DFT results

reaction Ir(CH2CHCH2)(CO)2* → Ir(CO)2* + CH2CHCH2* on Si-terminated IrSi(011) (axes b < a < c)
functional: RPBE//rev-vdW-DF2
remark: the top lies below the separated reactants or products
E_a from the adsorbed reactant: -0.03 eV

amorphous Al2O3 layer on beta-Ga2O3(-201), O atom (bonded to 3 Al at 1.75 to 1.87 Å; 3.0 Å from the defect's centre; 3.4 Å into the amorphous Al2O3 from the interface) at an O vacancy (charge +2; 5.4 Å into the amorphous Al2O3 from the interface) in a stack
functional: r2SCAN ΔSCF on HSE06 geometries
remark: atoms' shifts narrowly missed their lab check; one small model of the interface; the glass has partly ordered; includes a wider rearrangement of the stack; atoms move off their sites
O 1s core-level shift relative to the same atom in the defect-free structure: 1.04 eV

amorphous ternary oxide containing indium and gallium in a mole ratio of 1 to 5, O atom (bonded to 3 Ga; 2.77 Å from the defect) at an O vacancy (charge 0; the missing O was bonded to 3 Ga; nearest metals Ga at 1.4 Å, Ga at 1.5 Å, Ga at 2.3 Å, Ga at 2.7 Å and Ga at 3.4 Å)
functional: LAK on r2SCAN geometries
remark: such values missed their lab check; a learned potential made the glass; includes a lasting rearrangement of the glass
¹⁷O quadrupolar coupling constant C_Q: 5.93 MHz

α-cristobalite SiO2(101) surface with 4.9 single silanol groups per nm², surface O atom (bonded to Si, and to Hf of the adsorbate; 0.3 Å below the adsorbate-free surface's top heavy atom) beside the adsorbed product of the step O-Hf(NEtMe)3* → O-Hf(NEtMe)(NMeCHMe)* + HNEtMe (earlier: Hf(NEtMe)4 binds at O-H and loses NEtMe as HNEtMe), coverage 0.61 × 10¹⁴ cm⁻²
functional: r2SCAN+rVV10
remark: the product may have lower forms
interatomic distance between bonded O and Si atoms: 1.59 angstrom
length of the O-Hf bond to the adsorbed species: 2.00 angstrom

HfZrO4 in Pc, vacancy–W defect pair (v(Zr)–W(Hf)), atomically ordered alloy, global-minimum geometry for each charge state q
functional: r2SCAN
remark: not checked against measurements
relaxation volume for q = -3, E_F at the VBM: 5.4 Å^3
relaxation volume at charge -3, Fermi level at the bottom of the conduction band: -0.8 Å^3

gaseous InMe2(NMe3)⁺, singlet, cation of: dimethyl(trimethylamine)indium
functional: ωB97X-D3(BJ)
Hirshfeld atomic charge of In: 0.72 e
stockholder (Hirshfeld) charge on each methyl ligand: -0.07 e
Hirshfeld charge on the trimethylamine ligand: 0.41 e

Pb2ZrTiO6 in R3m, interstitial Cu
functional: G₀W₀@r2SCAN + r2SCAN relaxation energies
remark: a lower state may be missing; less sure for a partly filled d or f shell; the host's gap is unsure; not converged with the cell's size; not checked against measurements
(3+/2+) CTL above the VBM: 0.89 eV
(2+/+) CTL above the VBM: 2.07 eV

CH3N(CH3)CH2CN(CH3)CH3 adsorbate on Co(0001)
functional: r2SCAN+rVV10//rev-vdW-DF2
remark: the same calculation in rev-vdW-DF2 missed its lab check
formation energy w.r.t. CH4(g) + NH3(g) + H2(g): 5.74 eV